Computed values

praseodymium metaborate (C2/c) / r2SCAN / F_vib including zero-point energy at 50 K 112 meV per atom / F_vib including zero-point energy at 100 K 111 meV per atom / F_vib including zero-point energy at 200 K 105 meV per atom / F_vib including zero-point energy at 298 K 94 meV per atom / F_vib including zero-point energy at 600 K 31 meV per atom / F_vib including zero-point energy at 1000 K -99 meV per atom
Cs₂BeCrS₄ (cesium beryllium chromium sulfide) (Fddd) / r²SCAN+rVV10 / F_vib including zero-point energy at 50 K 39 meV per atom / F_vib including zero-point energy at 100 K 33 meV per atom / F_vib including zero-point energy at 200 K 12 meV per atom / F_vib including zero-point energy at 298 K -19 meV per atom / F_vib including zero-point energy at 600 K -155 meV per atom / F_vib including zero-point energy at 1000 K -393 meV per atom